First-principles data

Calculations on P on N's site next to a vacancy of N in wurtzite GaN in P63mc (net spin 1 μB at charge 0 and 0 μB at charge -1) with DFT-r2SCAN (remark: this method missed its lab check) yield a (0/-) level relative to the valence band maximum of 2.28 eV and a (0/-) level's depth below the conduction band minimum of 0.09 eV.
Calculations on cobalt diffusion via vacancies in HfC in Fm-3m (Hf-site substitutional–vacancy pair, vacancy also on the Hf site) with DFT-r2SCAN (remark: not checked against measurements) yield a binding energy of the solute–vacancy pair (positive values mean binding) of 1.60 eV.
With r2SCAN+rVV10, we obtain for the band of the umbrella of CH3 bonded to Mo and Si (mixed with the antisymmetric deformation of CH3 bonded to Mo and Si; 3 modes per cell) at the reacting site after the step SiHMe3 → SiMe3* + H* on bare molybdenum (110) substrate (simulation cell of 1.1 nm²) (remark: such values missed their lab check in r2SCAN+rVV10; the product may have lower forms) an intensity-weighted mean harmonic frequency of 1335 cm-1 and a ν̃_harm with H replaced by ²H of 986 cm-1.
With LAK on r2SCAN geometries, we obtain for an O atom (bonded to 3 In and 1 Zn; 3.59 Å from the defect) at an O vacancy holding two H (charge +2; as one H on metal and a hydroxyl; the missing O was bonded to 4 In; nearest metals In at 2.1 Å, In at 2.3 Å, In at 2.3 Å, In at 2.7 Å and Zn at 3.7 Å) in amorphous In-Zn-O with In:Zn = 2:1 (remark: such values missed their lab check; a learned potential made the glass) a ¹⁷O quadrupole coupling constant (C_Q) of 0.92 MHz.
Calculations on the Ir(CH<sub>2</sub>CHCH<sub>2</sub>)<sub>2</sub> + O → Ir(CH<sub>2</sub>CHCH<sub>2</sub>) + CH<sub>2</sub>CH(CH<sub>2</sub>)O reaction with all species adsorbed on Ir(100) with rev-vdW-DF2 (remark: this method puts whole depositions too far uphill) yield a reaction energy relative to isolated adsorbed species, without coadsorbate interactions of -0.01 eV.
Calculations on the magnesium–germanium complex (Mg<sub>Si</sub>–Ge<sub>Si</sub>) in alpha-quartz SiO<sub>2</sub> (charge -1, spin 1/2, about C1 symmetry, nucleus: O with 1 Si at 1.61 Å and 1 Mg at 1.92 Å, 2.57 Å from the atom with the most spin) with DFT-HSE06 (remark: HSE06, which gave the structure, may spread the hole too far) yield a smallest-magnitude principal value of the ¹⁷O hyperfine tensor of 17.7 MHz, a ¹⁷O A-tensor eigenvalue of intermediate magnitude of 18.6 MHz, a ¹⁷O A-tensor eigenvalue of largest magnitude of -166 MHz and a core-polarisation term of the isotropic ¹⁷O HFCC of 51.2 MHz.
With r2SCAN+rVV10, we obtain for the reaction O-H* + (O)2InMe* → (O)3In* + CH4 (later ligand exchange; following O-H* + InMe3 → O-InMe2* + CH4 and then O-H* + O-InMe2* → (O)2InMe* + CH4; the grafted In is bonded to three O of the surface) on hydroxylated bixbyite In<sub>2</sub>O<sub>3</sub>(111) with 3.4 bridging OH/nm² (surface supercell of 1.78 nm²) (remark: charge probably enters the slab's conduction band, so it's sensitive to the k-mesh and method; may be largely strain) a bond distance of the new In-O bond in the product state of 1.92 angstrom.
With r2SCAN molecular dynamics, we obtain for a struck O lattice atom in HfO<sub>2</sub> (P2₁/c baddeleyite, a < b < c, β = 99°, CN = 3 (Hf), 192-atom box at 0 K, primary knock-on aimed ~3° off [-100], 59° from any bond direction, straight-line track 1.0 Å from the Hf atom lying 3.4 Å ahead, E<sub>PKA</sub> = 42.8 eV, single trajectory) (remark: the pseudopotentials are a few % off in the closest collision) a displacement of the primary knock-on atom from its lattice site at 27.47 fs of 2.20 angstrom, a displacement of the primary knock-on atom from its lattice site at 42.22 fs of 2.34 angstrom, a displacement of the primary knock-on atom from its lattice site at 62.42 fs of 2.86 angstrom, a displacement of the primary knock-on atom from its lattice site at 94.09 fs of 2.26 angstrom, a displacement of the primary knock-on atom from its lattice site at 139.49 fs of 1.28 angstrom and a displacement of the primary knock-on atom from its lattice site at 207.73 fs of 1.90 angstrom.
Calculations on an additional gold atom in the amorphous Si<sub>3</sub>N<sub>4</sub> matrix (most stable site in each amorphous cell, cell-averaged) with PBEsol on r2SCAN geometries (remark: not checked against measurements; a learned potential made the glass; the guest binds to a flaw of the glass in some cells) yield a (+/-) level relative to the valence band maximum of 1.39 eV.
With B3LYP-D4/C-PCM, we obtain for the first intermediate in the aqueous cleavage of the Si-O bond of Si(OH)3-OH by water (4 further explicit waters, in pure water, associative path; at this point: adduct) a Si–O distance to the leaving group of 1.779 angstrom.
Calculations on the oxygen–hafnium complex (O<sub>i</sub>–Hf<sub>Si</sub>) in β-Si<sub>3</sub>N<sub>4</sub> (spin-polarized, total moment 0 μB at charge state 0 and 1 μB at charge state -1) with DD-r2SCAN (remark: one charge is never the lowest (negative U)) yield a (0/-) level relative to the valence band maximum of 3.09 eV and a (0/-) level's depth below the conduction band minimum of 3.86 eV.
Calculations on H interstitial defect in amorphous SnO<sub>2</sub> (charge -1 (hydroxyl), O–Sn bond lengths 2.04 and 2.09 Å, H to next O 2.3 Å) with DFT-r2SCAN (remark: a learned potential made the glass; this method's wavenumbers just missed their lab check) yield a harmonic O–H bond-stretching wavenumber of 3592 cm-1, an oxygen–hydrogen bond length of 0.975 angstrom and a Bader charge on H of 0.63 e.
Calculations on a chlorine-on-oxygen substitution (Cl<sub>O</sub>) in Cu<sub>2</sub>O in Pn-3m (total magnetic moment 1 μB for q = 0 and 0 μB for q = -1, metastable configuration at q = -1) with DFT-HSE06 (remark: it has rearranged away from the named sites; one charge is never the lowest (negative U)) yield a total mass-weighted distortion ΔQ (0/-1) of 3.84 amu^½ Å and a largest single-atom relaxation between charge states 0 and -1 of 0.37 angstrom.
Calculations on the reaction OH(surface) + HCl(g) → Cl(surface) + H2O(g) on rearranged OH-terminated amorphous Al<sub>2</sub>O<sub>3</sub> with 5.4 OH/nm² replaced by Cl (cell area 1.11 nm²) with HSE06//r2SCAN+rVV10 (remark: not checked against measurements; a rebuilt layer, which a real surface needn't reach; one patch of a glass that a learned potential made) yield a ΔE<sub>r</sub> averaged over the coverage interval starting at 3.6 nm⁻² and ending at this coverage of 0.37 eV.
Calculations on a surface Ge atom (bonded to Si and 2 Ge, and to C of the adsorbate; 0.5 Å below the adsorbate-free surface's top heavy atom) beside intact adsorbed C2H4 on buckled-dimer Si<sub>0.5</sub>Ge<sub>0.5</sub>(100)p(2×2) surface without adsorbates (coverage 0.82 × 10¹⁴ cm⁻²) with r2SCAN on r2SCAN+rVV10 geometries (remark: one random arrangement of the alloy) yield a net Bader charge of the germanium atom in the ground state of 0.23 e and a final-state partial charge on Ge from Bader analysis, including the charge of the core hole of -0.17 e.
Calculations on a Si atom (in ClSi; bonded to Cl, and to 4 Ta of the surface) of reacted Si2Cl6 (split into ClSi (on Ta), 5 × Cl (on Ta) and Si (on Ta)) on bare Ta(110) slab (coverage 0.81 × 10¹⁴ cm⁻²) with r2SCAN ΔSCF on r2SCAN+rVV10 geometries (remark: its lab check passed, but had no case like this; other products may be lower) yield a binding energy of the Si 2p3/2 photoemission line (zero at the Fermi level, calibrated using one measured line) of 98.87 eV.
With DFT-r2SCAN, we obtain for an O atom (bonded to 3 In; 3.17 Å from the defect) at an O vacancy holding one H (charge +1; as H on metal; the missing O was bonded to 2 In and 2 Zn; nearest metals Zn at 2.0 Å, In at 2.1 Å, In at 2.4 Å, Zn at 2.5 Å and Zn at 3.5 Å) in amorphous In-Ga-Zn-O (In:Ga:Zn = 2:1:3) (remark: not checked against measurements; a learned potential made the glass; without the cell's charged background, about 0.2 eV higher per unit of positive charge; with the core hole its sign may differ) an O 1s binding energy shift without final-state effects, relative to the O average in the defect-free film of -0.11 eV and an initial-state ΔBE(O 1s) vs. the same atom without the defect of 0.08 eV.
Calculations on a Ge dangling bond (back-bonds to two Ge and one Si) near the interface of SiO<sub>2</sub> on strain-relaxed Si<sub>0.25</sub>Ge<sub>0.75</sub>(001) (0.5 Å into the Si0.25Ge0.75 from interface 2, total charge 0, reaction: Ge• + HCl → Ge-Cl + H) with DFT-HSE06 (remark: one path at one site in one model; the released atom ends up bonded, not free; an end point may not be fully relaxed; more than one step, with one saddle converged; not checked against measurements) yield a reverse reaction barrier of 1.10 eV.
With optB88-vdW on rev-vdW-DF2 geometries, we obtain for an ordered monolayer of the phosphonic acid C18H39O3P (R-PO(OH)2 → RPO3H* + ½ H2, R = octadecyl) on adsorbate-free Pd(111) surface (1-molecule cell, 3.81 molecules/nm²) (remark: not checked against measurements; r2SCAN+rVV10's magnetism here may be an artefact) a reaction energy per molecule relative to the uncoated surface and gas-phase molecules (negative = favorable) of -3.23 eV.
Calculations on perovskite-phase SrZrO<sub>3</sub> with 1 magnesium and 1 tungsten co-substituted for zirconium in every 8 formula units (zero-stress geometry in P-1, lowest-energy atomic arrangement found, axes chosen so that a<sub>pc</sub> ≤ b<sub>pc</sub> ≤ c<sub>pc</sub>) with PBEsol on r2SCAN+rVV10 geometries (remark: not checked against measurements) yield a ⟨Z*<sub>aa</sub>⟩ of Sr of 2.52 e, a bb component of the Born effective charge tensor averaged over Sr sites of 2.54 e, an average Born effective charge of Sr along the c axis of 2.51 e, a ⟨Z*<sub>aa</sub>⟩ of Zr of 5.85 e, a bb component of the Born effective charge tensor averaged over Zr sites of 5.84 e and an average Born effective charge of Zr along the c axis of 5.95 e.
With DFT-r2SCAN, we obtain for a (0001) slab of CrSi<sub>2</sub> in P6<sub>2</sub>22 (C40-type, relaxed 1×1 slab of thickness 18.9 Å, cleaved between layers 2.10 Å apart, each surface terminated by Cr and Si, Cr site at a depth of 2.18 Å from the outermost atom) an outward relaxation relative to the bulk-terminated position of 0.00 angstrom, an in-plane displacement from the bulk position of 0.00 angstrom, a q<sub>Bader</sub> of 0.38 e, a shortest chromium-silicon distance of 2.453 angstrom and an atomic moment μ<sub>at</sub> of 0.02 Bohr magnetons.
With harmonic transition-state theory on optB88-vdW//rev-vdW-DF2, we obtain for the HCO* → CO* + H* step on the (101) face of Al/Cu-terminated θ-CuAl<sub>2</sub> (remark: the same calculation in rev-vdW-DF2 missed its lab check on barriers; the surface itself rearranges) a log₁₀ of the forward rate constant k<sub>f</sub> (s⁻¹) at 200 °C of 3.5, a log₁₀ of the forward rate constant k<sub>f</sub> (s⁻¹) at 300 °C of 5.5 and a log₁₀ of the forward rate constant k<sub>f</sub> (s⁻¹) at 400 °C of 7.0.
Calculations on an I atom (bonded to Si) of intact adsorbed SiH2I2 on bare, unpassivated (10-10) AlN (coverage 1.08 × 10¹⁴ cm⁻²) with r2SCAN ΔSCF on r2SCAN+rVV10 geometries (remark: its lab check passed, but had no case like this; at best metastable, as a reacted form is lower) yield an I 3d5/2 core ionization energy (relative to the vacuum level of the surface with no adsorbate, calibrated using one experimental peak) of 625.19 eV.
Calculations on F diffusion in bulk hcp Ru with DFT-r2SCAN (remark: this method missed its lab check) yield a migration barrier of interstitial F of 0.55 eV.
With rev-vdW-DF2//r2SCAN+rVV10, we obtain for the reaction CH3* + H* → CH4(g) (recombinative desorption) at the two atoms of one dimer (Ge-CH3 and Ge-H) on otherwise Cl-terminated Ge(001)-(2×1) (surface supercell of 2.56 nm²) (remark: not checked against measurements) a reaction energy to the separated products of 0.74 eV, a ΔE<sub>rxn</sub> (adsorbed products, before desorption) of 0.51 eV and a desorption energy E<sub>des</sub> (gaseous product) of 0.23 eV.
With PBEsol on r2SCAN geometries, we obtain for indium diffusion via vacancies in NbB<sub>2</sub> in P6/mmm (Nb-site substitutional–vacancy pair, vacancy also on the Nb site) (remark: the same calculation in r2SCAN missed its lab check) an extrinsic diffusion activation energy (fixed vacancy concentration) of 5.69 eV.
Calculations on a Zn atom (bonded to 4 O; to 5 O without the defect; 2.79 Å from the defect) at an O vacancy (charge +2; the missing O was bonded to 2 Ga and 1 Zn; nearest metals Ga at 2.1 Å, Zn at 2.1 Å, Ga at 2.5 Å, Zn at 2.8 Å and Ga at 3.1 Å) in amorphous Ga-Zn-O with Ga:Zn = 2:1 with LAK on r2SCAN geometries (remark: such values missed their lab check; a learned potential made the glass; includes a lasting rearrangement of the glass) yield a C_Q(⁶⁷Zn) of 21.8 MHz.
Calculations on the reaction H2O(g) → O(surface) + H2(g) on diamond(100)-(2×1), with one H on each dimer atom, after adsorbing 15.8 O per nm² (1.01 nm² cell) with RPBE//r2SCAN+rVV10 (remark: r2SCAN+rVV10 missed its lab check on metals) yield a mean energy of reaction for building up this coverage from zero of 1.17 eV.
Calculations on the reaction HfCp2(NH)* → HfCp2* + NH* on Hf/N-terminated HfN(100) with rev-vdW-DF2 (remark: this method puts whole depositions too far uphill; an adsorbate's ring lies on the surface, and has nearly left its metal) yield a reaction energy relative to isolated adsorbed species, without coadsorbate interactions of 1.60 eV.
With r2SCAN ΔSCF on r2SCAN+rVV10 geometries, we obtain for a C atom (in C6H18N3Zr; bonded to 3 H and N; one of 6 alike) of the adsorbed product of the step O-H* + Zr(NMe2)4 → O-Zr(NMe2)3* + HNMe2 on surface-hydroxylated m-ZrO<sub>2</sub>(-111) (4.5 OH_br/nm²) (coverage 0.75 × 10¹⁴ cm⁻²) (remark: not checked against measurements; the product may have lower forms) a C 1s XPS binding-energy shift referenced to the 8-atom mean for C bonded to 3 H and N in gaseous Zr[N(CH3)2]4 of -0.79 eV, an initial-state part of the C 1s shift (relative to C bonded to 3 H and N in gaseous Zr(NMe2)4, a mean over 8 such atoms) of 0.36 eV and a ΔE<sub>FS</sub>(C 1s) relative to C bonded to 3 H and N in gaseous Zr(NMe2)4, averaged over 8 such atoms of -1.15 eV.
With DFT-r2SCAN, we obtain for indium diffusion via vacancies in TiRu in Pm-3m (Ti-site substitutional–vacancy pair, vacancy also on the Ti site) (remark: this method missed its lab check; an upper bound) an extrinsic diffusion activation energy (fixed vacancy concentration) of 2.67 eV.
With DFT-HSE06, we obtain for a manganese-on-indium substitution (Mn<sub>In</sub>) in ordered In<sub>0.25</sub>Al<sub>0.75</sub>P in P-43m (chemically ordered alloy) (remark: less sure for a partly filled d or f shell; the host's gap may be too narrow; this method missed its lab check) a (+/0) level relative to the valence band maximum of 0.16 eV, a (+/0) level's depth below the conduction band minimum of 2.25 eV, a (0/-) level relative to the valence band maximum of 0.47 eV and a (0/-) level's depth below the conduction band minimum of 1.94 eV.